Calculated properties

HSE06 on r²SCAN+rVV10 geometries gives t-ZrO$_2$:Ca (P42/nmc) with 6.25% Ca on the cation sublattice and 3.12% charge-compensating V_O on the O sublattice (clamped to the polar phase's (001) plane at 0% biaxial strain, in its own lowest orientation, one quasi-random Zr30Ca2O62 cell) (remark: not checked against measurements; the polar phase is strongly distorted; the tetragonal cell is distorted, and is tetragonal only on average) a shift of the highest occupied level from its position in the polar Pca2_1 film, using anion alignment of -0.08 eV and a CBM relative to the polar Pca21 film's CBM, anion-aligned of 0.10 eV.
HSE06 on r²SCAN+rVV10 geometries predicts that polar Pca2₁ ZrO$_2$ containing In on 6.25% of cation sites together with compensating O-site vacancies on 1.56% of O sites (clamped to the polar phase's (111) plane at +2% biaxial strain, in its own lowest orientation, one quasi-random Zr30In2O63 cell) (remark: not checked against measurements) has a shift of the highest occupied level from its position in the polar Pca2_1 film, using anion alignment of 0.00 eV and a CBM relative to the polar Pca21 film's CBM, anion-aligned of 0.00 eV.
HSE06 on r²SCAN+rVV10 geometries gives antipolar Pbca-HfO$_2$ with 3.12% O-site vacancies that are not charge-compensated (clamped to the polar phase's (111) plane at 0% biaxial strain, in its own lowest orientation, Hf32O62 cell) (remark: not checked against measurements) a shift of the highest occupied level from its position in the polar Pca2_1 film, using anion alignment of -0.02 eV and a CBM relative to the polar Pca21 film's CBM, anion-aligned of 0.07 eV.
HSE06 on r²SCAN+rVV10 geometries gives antipolar orthorhombic (Pbca) HfO2 with Ce on 6.25% of the cation sites (clamped to the polar phase's (001) plane at +1% biaxial strain, in its own lowest orientation, one quasi-random Hf30Ce2O64 cell) (remark: not checked against measurements) a shift of the highest occupied level from its position in the polar Pca2_1 film, using anion alignment of -0.11 eV and a CBM relative to the polar Pca21 film's CBM, anion-aligned of 0.06 eV.
HSE06 on r²SCAN+rVV10 geometries predicts that polar Pca2₁ ZrO$_2$ containing Mg on 6.25% of cation sites together with compensating O-site vacancies on 3.12% of O sites (clamped to the polar phase's (001) plane at +2% biaxial strain, in its own lowest orientation, one quasi-random Zr30Mg2O62 cell) (remark: not checked against measurements) has a shift of the highest occupied level from its position in the polar Pca2_1 film, using anion alignment of -0.01 eV and a CBM relative to the polar Pca21 film's CBM, anion-aligned of -0.02 eV.
HSE06 on r²SCAN+rVV10 geometries gives Pca2₁ Hf$_{0.5}$Zr$_{0.5}$O$_2$ (clamped to the polar phase's (101) plane at +2% biaxial strain, in its own lowest orientation, one quasi-random Hf16Zr16O64 cell) (remark: not checked against measurements) a shift of the highest occupied level from its position in the polar Pca2_1 film, using anion alignment of 0.00 eV and a CBM relative to the polar Pca21 film's CBM, anion-aligned of 0.00 eV.
HSE06 on r²SCAN+rVV10 geometries gives monoclinic ZrO$_2$, space group P21/c, with Ti substituted on 12.5% of the cation sublattice (clamped to the polar phase's (001) plane at -2% biaxial strain, in its own lowest orientation, one quasi-random Zr28Ti4O64 cell) (remark: not checked against measurements) a shift of the highest occupied level from its position in the polar Pca2_1 film, using anion alignment of -0.08 eV and a CBM relative to the polar Pca21 film's CBM, anion-aligned of 0.01 eV.
HSE06 on r²SCAN+rVV10 geometries predicts that polar Pca2₁ HfO$_2$ containing Sc on 6.25% of cation sites together with compensating O-site vacancies on 1.56% of O sites (clamped to the polar phase's (001) plane at +3% biaxial strain, in its own lowest orientation, one quasi-random Hf30Sc2O63 cell) (remark: not checked against measurements) has a shift of the highest occupied level from its position in the polar Pca2_1 film, using anion alignment of -0.01 eV and a CBM relative to the polar Pca21 film's CBM, anion-aligned of 0.04 eV.
HSE06 on r²SCAN+rVV10 geometries predicts that P21/c-phase Hf$_{0.5}$Zr$_{0.5}$O$_2$ with an uncompensated oxygen-vacancy concentration of 1.56% of oxygen sites (clamped to the polar phase's (001) plane at +2% biaxial strain, in its own lowest orientation, one quasi-random Hf16Zr16O63 cell) (remark: not checked against measurements) has a shift of the highest occupied level from its position in the polar Pca2_1 film, using anion alignment of -0.09 eV and a CBM relative to the polar Pca21 film's CBM, anion-aligned of 0.01 eV.
HSE06 on r²SCAN+rVV10 geometries predicts that P21/c ZrO$_2$ (clamped to the polar phase's (011) plane at -3% biaxial strain, in its own lowest orientation) (remark: not checked against measurements) has a shift of the highest occupied level from its position in the polar Pca2_1 film, using anion alignment of -0.13 eV and a CBM relative to the polar Pca21 film's CBM, anion-aligned of -0.15 eV.
HSE06 on r²SCAN+rVV10 geometries gives monoclinic HfO$_2$, space group P21/c, with Ti substituted on 12.5% of the cation sublattice (clamped to the polar phase's (111) plane at 0% biaxial strain, in its own lowest orientation, one quasi-random Hf28Ti4O64 cell) (remark: not checked against measurements; the monoclinic phase is strongly distorted) a shift of the highest occupied level from its position in the polar Pca2_1 film, using anion alignment of -0.12 eV and a CBM relative to the polar Pca21 film's CBM, anion-aligned of 0.08 eV.
HSE06 on r²SCAN+rVV10 geometries predicts that polar orthorhombic ZrO$_2$ (S.G. 29, Pca21), 1.56% O site vacancies, uncompensated (clamped to the polar phase's (111) plane at -2% biaxial strain, in its own lowest orientation, Zr32O63 cell) (remark: not checked against measurements) has a shift of the highest occupied level from its position in the polar Pca2_1 film, using anion alignment of 0.01 eV and a CBM relative to the polar Pca21 film's CBM, anion-aligned of 0.00 eV.
HSE06 on r²SCAN+rVV10 geometries gives polar orthorhombic (Pca21) ZrO2 with Er on 6.25% of the cation sites and compensating vacancies on 1.56% of the O sites (clamped to the polar phase's (111) plane at 0% biaxial strain, in its own lowest orientation, one quasi-random Zr30Er2O63 cell) (remark: not checked against measurements; 4f levels left out) a shift of the highest occupied level from its position in the polar Pca2_1 film, using anion alignment of 0.00 eV and a CBM relative to the polar Pca21 film's CBM, anion-aligned of 0.00 eV.
HSE06 on r²SCAN+rVV10 geometries predicts that polar orthorhombic HfO$_2$ (space group 29) with a cation-site Ti fraction of 6.25% (clamped to the polar phase's (001) plane at +2% biaxial strain, in its own lowest orientation, one quasi-random Hf30Ti2O64 cell) (remark: not checked against measurements) has a shift of the highest occupied level from its position in the polar Pca2_1 film, using anion alignment of -0.01 eV and a CBM relative to the polar Pca21 film's CBM, anion-aligned of 0.00 eV.